Simulation summary

Within PET-OMAD-S (machine-learned potential), MgHgTeSe (Pm, no. 6) is found to have a V/N of 30.6 Å³/atom.
Within PET-OMat-S (machine-learned potential), Pd₃Au₃Ag₃InSn₅ (R3, no. 146) is found to have a V/N of 21.1 Å³/atom.
Within GGA-PBEsol, Au₂C₃S₃ (P1̄, no. 2) is found to have a V/N of 17.4 Å³/atom.
Na₉TaV₂Te₁₂ (P3m1, no. 156) was studied in r2SCAN+D3(BJ)-ATM, where its V/N equals 30.5 Å³/atom.
Within SevenNet-l3i5 (machine-learned potential), HgB₂SnO₆ (R3̄, no. 148) is found to have a V/N of 11.6 Å³/atom.
Within r²SCAN, VPt7 (I4/mmm) is found to have a V/N of 15.0 Å³/atom.
Within GGA-PBEsol, Lu₂S₃O (Cm, no. 8) is found to have a V/N of 19.2 Å³/atom.
Ag3Pd3InSb (Imm2) was studied in r²SCAN, where its V/N equals 17.5 Å³/atom.